Computed values

r²SCAN gives the (10-11) surface of Pt2B in P63/mmc (ending in B over Pt) a perpendicular relaxation of the outermost boron atoms away from the slab's central plane of -0.26 Å.

r²SCAN gives the (100) facet of RuSm₃ in Pnma (top layer 2 Sm, then Ru) a perpendicular relaxation of the outermost samarium atoms away from the slab's central plane of -0.31 Å.

r²SCAN gives the (001) facet of Mo₃Dy₂Si₄ in P2₁/c (top layer a half layer of Mo, then Dy) a perpendicular relaxation of the outermost molybdenum atoms away from the slab's central plane of -0.31 Å.

r²SCAN predicts that the (010) facet of AlCuTeSe in Cc (top layer Cu, then AlTeSe) has a perpendicular relaxation of the outermost copper atoms away from the slab's central plane of -0.66 Å.

r²SCAN gives the (10-11) surface of GdAl3 in R-3m (ending in half a plane of GdAl over Gd) a perpendicular relaxation of the outermost gadolinium atoms away from the slab's central plane of -0.07 Å and a perpendicular relaxation of the outermost aluminum atoms away from the slab's central plane of -0.42 Å.

r²SCAN gives the (001) facet of tetragonal CrB (top layer Cr, then B) a perpendicular relaxation of the outermost chromium atoms away from the slab's central plane of -0.01 Å.

r²SCAN predicts that the (101̄1) facet of Mg₂SrN₂ in P3̄m1 (top layer Mg, then N) has a perpendicular relaxation of the outermost magnesium atoms away from the slab's central plane of -0.21 Å.

r²SCAN gives the (011) facet of Sc₅Sb₃ in Pnma (top layer Sb, then Sc) a perpendicular relaxation of the outermost antimony atoms away from the slab's central plane of 0.00 Å.

r2SCAN+rVV10 gives the (121) facet of SnPO₃F in P2₁/c (top layer 2 O, then O) a perpendicular relaxation of the outermost oxygen atoms away from the slab's central plane of -0.61 Å.

r2SCAN+rVV10 predicts that the (111) facet of CuC₂S₂O₆F₆ in P1̄ (top layer CS, then OF) has a perpendicular relaxation of the outermost carbon atoms away from the slab's central plane of -0.66 Å and a perpendicular relaxation of the outermost sulfur atoms away from the slab's central plane of 0.07 Å.

r²SCAN predicts that the (131) facet of ZnMg₅O₆ in C2/m (top layer ZnMg5O6, then ZnMg5O6) has a perpendicular relaxation of the outermost oxygen atoms away from the slab's central plane of 0.02 Å, a perpendicular relaxation of the outermost magnesium atoms away from the slab's central plane of -0.02 Å and a perpendicular relaxation of the outermost zinc atoms away from the slab's central plane of -0.03 Å.

r²SCAN gives the (111) surface of TiRh3 in Pm-3m (ending in TiRh3 over TiRh3) a perpendicular relaxation of the outermost titanium atoms away from the slab's central plane of -0.18 Å and a perpendicular relaxation of the outermost rhodium atoms away from the slab's central plane of -0.04 Å.

r²SCAN predicts that the (010) facet of IrMn₂ in Cmcm (top layer Mn, then Ir) has a perpendicular relaxation of the outermost manganese atoms away from the slab's central plane of 0.15 Å.

r2SCAN+rVV10 gives the (110) facet of Ca₄Mg[B₄O₆(OH)₆](CO₃)₂ in C2/m (top layer O, then H) a perpendicular relaxation of the outermost oxygen atoms away from the slab's central plane of -0.33 Å.

r²SCAN predicts that the (101̄) facet of PtSr₂Ge in P2₁/m (top layer Sr, then Sr and PtGe) has a perpendicular relaxation of the outermost strontium atoms away from the slab's central plane of -0.07 Å.

r²SCAN gives the (001) facet of CsMgCl₃·6H₂O in C2/c (top layer a half layer of CsCl₂, then H) a perpendicular relaxation of the outermost cesium atoms away from the slab's central plane of 0.13 Å.

r²SCAN predicts that the (001) facet of NiFeBaAs₂ in I4̄m2 (top layer a half layer of Ba, then As) has a perpendicular relaxation of the outermost barium atoms away from the slab's central plane of -0.43 Å.

r²SCAN predicts that the (110) surface of SrO2 in I4/mmm (ending in SrO2 over SrO2) has a perpendicular relaxation of the outermost strontium atoms away from the slab's central plane of -0.05 Å and a perpendicular relaxation of the outermost oxygen atoms away from the slab's central plane of -0.03 Å.

r2SCAN+U gives the (001) facet of V₄CaO₉ in P4/n (top layer Ca, then 4 O and 4 V) a perpendicular relaxation of the outermost calcium atoms away from the slab's central plane of -0.45 Å.

r²SCAN predicts that the (100) surface of Mg(NO3)2 in Pa-3 (ending in half a plane of Mg over O) has a perpendicular relaxation of the outermost magnesium atoms away from the slab's central plane of -1.46 Å.

r²SCAN gives the (101) facet of ZnLa₂BaS₅ in I4/mcm (top layer a half layer of S, then S and La) a perpendicular relaxation of the outermost sulfur atoms away from the slab's central plane of -0.03 Å.

r²SCAN predicts that the (101̄1) facet of PtRu₅ in P6̄2m (top layer a half layer of Ru, then Ru, Ru and Pt) has a perpendicular relaxation of the outermost ruthenium atoms away from the slab's central plane of -0.19 Å.

r²SCAN predicts that the (201) facet of PdMg₂O₄ in Cmmm (top layer O, then Mg₂PdO₂) has a perpendicular relaxation of the outermost oxygen atoms away from the slab's central plane of 0.18 Å.

r²SCAN predicts that the (112̄0) facet of Sr₇ZrB₆O₁₈ in R3̄ (top layer O, then a half layer of Sr and Sr) has a perpendicular relaxation of the outermost oxygen atoms away from the slab's central plane of -0.13 Å.

r2SCAN+rVV10 gives the (001) facet of CdKCl₃ in Pnma (top layer Cl, then Cd) a perpendicular relaxation of the outermost chlorine atoms away from the slab's central plane of -0.04 Å.

r²SCAN predicts that the (100) surface of Mg2OSe in Pmmn (ending in Mg2OSe over Mg2OSe) has a perpendicular relaxation of the outermost oxygen atoms away from the slab's central plane of -0.12 Å and a perpendicular relaxation of the outermost selenium atoms away from the slab's central plane of 0.16 Å.

r2SCAN+rVV10 gives the (100) surface of Cd2ZnTe2Se in Cmc21 (ending in CdTe over ZnSe) a perpendicular relaxation of the outermost tellurium atoms away from the slab's central plane of 0.23 Å and a perpendicular relaxation of the outermost cadmium atoms away from the slab's central plane of -0.55 Å.

r2SCAN+rVV10 predicts that the (010) facet of ordered Mg₀.₅Cd₀.₅Te in Pmc2₁ (top layer MgTe, then CdTe) has a perpendicular relaxation of the outermost magnesium atoms away from the slab's central plane of -0.66 Å and a perpendicular relaxation of the outermost tellurium atoms away from the slab's central plane of 0.24 Å.

r²SCAN predicts that the (101) facet of Rh₂YbGe₂ in I4/mmm (top layer a half layer of Yb, then Rh) has a perpendicular relaxation of the outermost ytterbium atoms away from the slab's central plane of -0.30 Å.

r²SCAN gives the (001) facet of V₂NdK₃O₈ in P2₁/m (top layer O (out of KVO₂), then KVO (out of KVO₂) and 2 O) a perpendicular relaxation of the outermost oxygen atoms away from the slab's central plane of -0.23 Å.

r²SCAN predicts that the (0001) facet of MgSr₂H₆ in P3̄m1 (top layer Sr, then 3 H) has a perpendicular relaxation of the outermost strontium atoms away from the slab's central plane of -0.14 Å.

r²SCAN gives the (103) facet of ThCr2Si2-type Co₂BaAs₂ (top layer Co, then As) a perpendicular relaxation of the outermost cobalt atoms away from the slab's central plane of -0.34 Å.